Calculated properties

| Formula | Space group | System | Method | Remark | N(E) within ~0.2 eV of EF [states/eV per atom] |
|---|---|---|---|---|---|
| NbHf₂Sc₃N₆ | C2/m, no. 12 | (010) surface, film thickness 9.4 Å | DFT-PBEsol | - | 0.548 |
| Sn₄InCu₂Au | P3̄m1, no. 164 | (101̄0) surface, film thickness 11.3 Å | HSE03 | - | 0.312 |
| Ga₃Co₂La₃ | C2/m, no. 12 | (010) surface, film thickness 8.7 Å | DFT-r2SCAN | - | 0.717 |
| MgGa | Cmcm | (100) surface, 9.8 Å film | TM | doubtful | 0.332 |